Calculated properties

Within r²SCAN+SOC, Au substituting for Ti in Ti2ZnN [P63/mmc] (1 in 16) is found to have a DOS within ~0.4 eV of E$_F$ of 0.487 states/eV per atom.